Calculated properties

4H-silicon carbide, silicon-site gallium next to oxygen at an interstitial site (Ga_Si–Oᵢ), 4H polytype, charge 0, spin 1/2, on the quasi-cubic site of Si, about Cs symmetry, nucleus: Si with 4 C at 1.81 to 1.88 Å, 1.81 Å from the atom with the most spin, mean of 2 alike by PBEsol on HSE06 geometries => net unpaired spin inside the atomic Voronoi polyhedron 0.013 electrons
dititanium nitride [P4₂/mnm, #136], titanium-site sodium (Na_Ti), rich limits set by the pure elements or spontaneous vacancies, ignoring other compounds by RPBE on r²SCAN geometries (remark: not checked against measurements) => dissolution energy of Na from bulk Na (Ti-rich) 3.66 eV, dissolution energy of Na from bulk Na (N-rich) 1.88 eV
C [Fd-3m], Mg on C's site next to N on C's site, in its lowest form at each charge by DFT-HSE06 => relaxation volume of the defect with charge -1, electron chemical potential at the VBM 10.0 Å³, trace of the relaxation volume tensor for q = -1, EF at the CBM 9.2 Å³, biaxial strain coefficient of the formation energy ((001) plane, tensile strain positive) in charge state -1, Fermi energy at the valence-band maximum -518 meV/%, strain sensitivity of the defect formation energy under [110] uniaxial tensile stress, signed minimum over orientations (q = -1, Fermi level at VBM) -259 meV/%, formation energy change per unit tensile strain under [110] uniaxial stress, highest value over orientations, q = -1, EF at the valence band maximum -253 meV/%
amorphous In-Ga oxide (In:Ga = 2:1), O atom (bonded to 4 In; 2.22 Å from the defect) at an O vacancy (charge +2; the missing O was bonded to 2 In and 1 Ga; nearest metals Ga at 2.6 Å, In at 2.6 Å, In at 2.8 Å, In at 3.2 Å and In at 3.4 Å) by LAK on r²SCAN geometries (remark: such values missed their lab check; a learned potential made the glass; includes a lasting rearrangement of the glass) => ¹⁷O quadrupolar coupling constant C_Q 2.61 MHz
hydrogen interstitial in a-InGaZnO₄, 168-atom sample no. 2 by HSE06 (relaxed in HSE06) + transition-state theory with r²SCAN prefactors (remark: a learned potential made the glass; the activation energy is too high, to judge by measurements) => log10 of the diffusion pre-exponential factor D0 in cm²/s, charge state +1, 100 to 400 °C -2.3
Sc/V co-doped tetragonal Hf₀.₅Zr₀.₅O₂ (P42/nmc) with 9.38% Sc and 9.38% V on the cation sites, stress-free, one quasi-random Hf13Zr13Sc3V3O64 cell by r²SCAN+rVV10 (remark: this method missed its lab check; the tetragonal cell is distorted, and is tetragonal only on average) => orientationally averaged static dielectric constant, clamped cell 38.3, lowest principal static κ at fixed strain 20.8, intermediate principal static dielectric constant (strain-clamped) 43.6, maximum principal static dielectric constant, strain-clamped 50.6
CH₃CH₂OH* → CH₂CH₂OH* + H* on Ru(0001) precovered with 0.6 cymene nm⁻², 1.59 nm² cell, cymene: p-cymene by optB88-vdW//rev-vdW-DF2 (remark: the same calculation in rev-vdW-DF2 missed its lab check on clean surfaces' barriers) => activation barrier relative to the adsorbed reactant 0.77 eV, reverse activation barrier from the separately adsorbed products 0.78 eV
m-hafnium oxide, oxygen-site carbon next to hafnium-site lanthanum (C_O–La_Hf), on the O site with 3 Hf neighbours at a mean 2.08 Å, net spin 2 μB at charge +1 and 1 μB at charge 0, in a metastable form at charge 0 by DFT-HSE06 (remark: it has rearranged away from the named sites; one charge is never the lowest (negative U)) => mass-weighted atomic displacement between the relaxed +1 and 0 charge states 3.41 amu^½ Å, maximum ionic displacement between the +1 and 0 charge states 0.17 Å